Computed values

crystal  space group  system  theory  remark  electron affinity [eV]
(010) PbSSeSn surface  P2_1/m, No. 11  film thickness 8.4 Å  HSE12s  -  3.4
Mg2MnCl6  -  O substituting for Cl (next to 1 Mg and 2 Mn) in a sheet, 1 in 18  r²SCAN  doubtful  6.0
(010) H2HfSe2 surface  C2/m, No. 12  film thickness 11.4 Å  GGA-PBEsol  -  4.8
(110) Br4Cl2ReTl2 surface  C2/m, No. 12  film thickness 11.5 Å  r²SCAN+rVV10  not the ground state  4.7
I3Y  R-3, No. 148  atomically thin sheet, 2 monolayers  rev-vdW-DF2  -  3.8
LiH2N  -  Ni substituting for Li in a sheet, 8.33% Ni  v2-sregTM  doubtful  3.0
HfZrSnSe6  -  sheet  GGA-PBEsol  -  5.7
(010) AlGa3InP5 surface  Cm, No. 8  film thickness 7.8 Å  LDA  -  4.3
Pt4S3Se5  -  atomically thin sheet  TASK  doubtful  4.0
LaBr3  -  (0001) film, about 11 Å thick  GGA-PBEsol  -  3.4
AlAsSSi  -  Ga substitutional on Al in a sheet, site fraction 1/12  GGA-PBEsol  doubtful  3.9
(101) La2O5Te2Zr2 surface  I4/mmm, No. 139  film thickness 8.1 Å  r²SCAN  -  1.8